Computed values

With r2SCAN, we obtain for Co solute atom at the [001] symmetric tilt Σ5 (210) grain boundary in face-centred cubic Ir (solute on the roomiest Ir site, 0.83 nm² of boundary per solute atom) (remark: this method missed its lab check) a segregation energy ΔE_seg from a bulk Ir substitutional site (negative if bound) of 0.24 eV.
Calculations on an O atom (bonded to 2 In and 2 Zn; 2.94 Å from the defect) at an O vacancy (charge +2; the missing O was bonded to 3 In; nearest metals In at 2.3 Å, In at 2.5 Å, In at 3.0 Å, In at 3.2 Å and In at 3.3 Å) in amorphous In-Ga-Zn oxide (In:Ga:Zn = 5:1:6) with r2SCAN (remark: not checked against measurements; a learned potential made the glass; includes a lasting rearrangement of the glass; without the cell's charged background, about 0.2 eV higher per unit of positive charge; with the core hole its sign may differ) yield an O 1s binding energy shift in the initial-state approximation, relative to the O mean in the pristine film of 0.23 eV and an initial-state O 1s core-level shift (CLS) from the same atom's binding energy in the pristine structure of 0.21 eV.
With r²SCAN+rVV10, we obtain for the band of the antisymmetric C-H stretch of CH3 bonded to N (the higher in wavenumber of 2 such; 3 modes per cell) at the reacting site before the step O-H* + O-Hf(NEtMe)3* → (O)2Hf(NEtMe)2* + HNEtMe (earlier: Hf(NEtMe)4 binds at O-H and loses NEtMe as HNEtMe) on SiO2 (amorphous, surface OH: 4.1 nm⁻²) (in-plane cell area of 1.5 nm²) (remark: such values missed their lab check in r2SCAN+rVV10; one small patch, and a learned potential made the glass) a minimum harmonic wavenumber among the band's modes of 3068 1/cm, a ν̃_harm of the band's highest-wavenumber component of 3102 1/cm, a vibrational wavenumber (harmonic, probing field normal to the surface) of 3092 1/cm and an ω_harm (E ∥ surface) of 3086 1/cm.
With r²SCAN with a full core hole, we obtain for a random O atom in amorphous form of InGaZnO4 (defects: none) (remark: such values missed their lab check; a learned potential made the glass) an intensity-weighted mean energy of O K-edge absorption in the 528–548 eV range, averaged over the 6 sites where the absorber bonds to 2 In, 1 Ga and 1 Zn, with spectra broadened by 1 eV and calibrated to the measured peak of ZnO of 538.54 eV, a site-averaged O K-edge NEXAFS centroid for the 3 atoms with a first coordination shell of 2 In and 2 Zn (528–548 eV window, 1 eV broadening, calibrated to the experimental peak position of ZnO) of 538.41 eV, a site-averaged O K-edge NEXAFS centroid for the 3 atoms with a first coordination shell of 3 In and 1 Ga (528–548 eV window, 1 eV broadening, calibrated to the experimental peak position of ZnO) of 538.61 eV, a site-averaged O K-edge NEXAFS centroid for the 5 atoms with a first coordination shell of 3 In and 1 Zn (528–548 eV window, 1 eV broadening, calibrated to the experimental peak position of ZnO) of 538.35 eV, a site-averaged O K-edge NEXAFS centroid for the 5 atoms with a first coordination shell of 1 In and 2 Ga (528–548 eV window, 1 eV broadening, calibrated to the experimental peak position of ZnO) of 538.64 eV and an intensity-weighted mean energy of O K-edge absorption in the 528–548 eV range, averaged over the 3 sites where the absorber bonds to 1 In, 2 Ga and 1 Zn, with spectra broadened by 1 eV and calibrated to the measured peak of ZnO of 538.55 eV.
With PBE0-D3(BJ)/SMD//B3LYP-D4 with no outer waters, we obtain for the solution-phase equilibrium C2H3O2⁻ + [Ba(H2O)9]²⁺ ⇌ [Ba(C2H3O2)(H2O)7]⁺ + 2 H2O (solvent: water) (ligand, in any protonation state: acetate) (remark: the same calculation in ωB97M-V/SMD missed its lab check; the method's mean absolute error on like measurements is 8.8 log units) a log10 of the complex formation constant at 25 °C of 3.9.
Calculations on P42/nmc-phase HfO2 whose cation sites are 6.25% B and whose O sites are 1.56% vacant, the vacancies compensating the dopant (relaxed lattice parameters and positions (zero stress), one Hf30B2O63 SQS, no configurational averaging) with HSE06 on r²SCAN+rVV10 geometries (remark: not checked against measurements; the tetragonal cell is distorted, and is tetragonal only on average) yield a highest occupied state relative to that of the ferroelectric Pca2_1 phase (anion alignment) of -0.13 eV and a conduction band edge relative to that of the polar Pca21 phase, with levels aligned at the anions of 0.15 eV.
With transition-state theory on HSE06-D3(BJ)//r²SCAN+rVV10, we obtain for the etch step (*Ge)(*GeH)(*Si)Si(OH) + H2O(g) + H2O(g) → (*GeH)(*Si)Si(OH)2 + *GeH + H2O(g) (H2O breaking the Si-Ge back bond, with a second H2O as the proton's relay) on Si0.5Ge0.5(100)-(2×1), with one H on each dimer atom (at the Si that starts bonded to O at 1.66, Si at 2.36, Ge at 2.40 and Ge at 2.47 Å, whose 2.40 Å bond breaks, 1.22 nm² cell) (remark: r2SCAN+rVV10 missed its lab check on barriers; one random arrangement of the alloy) a log10 of the rate constant in s⁻¹ for reaction from the adsorbed state at 25 °C of -15.2, a log10 of the rate constant in s⁻¹ for reaction from the adsorbed state at 250 °C of -4.1 and a log10 of the rate constant in s⁻¹ for reaction from the adsorbed state at 600 °C of 1.8.
With r²SCAN-D4//PBE0-D3(BJ), we obtain for the gas-phase reaction Fe(Me-amd)2 → Fe(Me-amd) + Me-amd (Me-amd: N,N'-dimethylacetamidinato) (remark: not checked against measurements; a ground state's spin is unsure) a BDE_298 of 378.2 kJ/mol.